Simulation summary

Q: What does r2SCAN give for Y on La's site next to interstitial O in hexagonal La2O3 (space group P-3m1)?
A: The binding energy (Y_La⁰ + O_i⁰ → (Y_La-O_i)⁰, isolated defects minus complex) is 0.25 eV and the binding energy (Y_La⁰ + O_i⁻² → (Y_La-O_i)⁻², isolated defects minus complex) is 0.17 eV.

Q: What does r2SCAN+rVV10 with HSE06 band edges give for nickel at the germanium position in K2GeAs2 (space group Ibam, orthorhombic)?
A: The (0/+1) defect level above the top of the valence band is 0.05 eV, the (0/+1) defect level below the bottom of the conduction band is 1.53 eV, the (-1/0) defect level above the top of the valence band is 0.97 eV, the (-1/0) defect level below the bottom of the conduction band is 0.60 eV, the (-2/-1) defect level above the top of the valence band is 1.46 eV and the (-2/-1) defect level below the bottom of the conduction band is 0.12 eV.